{"formula": "single Sb adatom on Si(111), with one CH3 on each top Si atom", "case": "no reaction with the surface", "xc": "rev-vdW-DF2", "remark": "the same calculation in r2SCAN+rVV10 missed its lab check", "E_bind vs. free atom (> 0 if bound) [eV]": 0.15}
{"formula": "isolated Ta adatom on H-covered Ru(0001) (1 ML H, fcc sites)", "case": "including reactions with the surface", "xc": "RPBE", "remark": "the same calculation in r2SCAN+rVV10 missed its lab check; it reacts with the surface, and a lower structure may well be missing", "E_bind vs. free atom (> 0 if bound) [eV]": 5.81}
{"formula": "one Pt adatom on F/TiN(111) (θ_F = 1 ML, F on the sites of the next N layer)", "case": "including reactions with the surface", "xc": "r2SCAN+rVV10", "remark": "this method missed its lab check; it reacts with the surface, and a lower structure may well be missing; an idealized termination", "E_bind vs. free atom (> 0 if bound) [eV]": 3.73}
{"formula": "isolated Ag atom on a single MoS2 layer", "case": "no reaction with the surface", "xc": "HSE06+D3(BJ)//r2SCAN+rVV10", "remark": "the same calculation in r2SCAN+rVV10 missed its lab check", "E_bind vs. free atom (> 0 if bound) [eV]": 0.85}